Simulation summary

compound & theory & remark & segregation energy relative to the same defect in bulk NiSi (negative = favourable) [eV] \\
\hline
diffusion of the pair of substitutional Mo and a vacancy on Si sites along the (011) twin boundary in MnP-type NiSi & r2SCAN & not checked against measurements & -0.63 \\